We ran r²SCAN+rVV10 on a free-standing ZrO2 slab (parent phase: polar orthorhombic Pca21, orientation: (111), cation layers: 6) (polar axis ∥ c, per 1×2 cell of 92 Å²: 2 OH⁻ on the positive face, 2 H⁺ on the negative face, 2 Al-for-Zr substitutions, 1 O vacancy, with Al in the surface cation layer at the positive end of the polarization) (remark: not checked against measurements; includes a lasting rearrangement of the host) and found that its mean effective coordination number of Al is 4.85, its mean bond length of Al is 1.865 Å, its mean Bader charge of Al is 2.50 e, its shortest distance from Al to Al is 3.45 Å, its shortest distance from Al to O vacancy is 2.43 Å and its mean change in the bond vectors far from the dopants is 0.01 Å.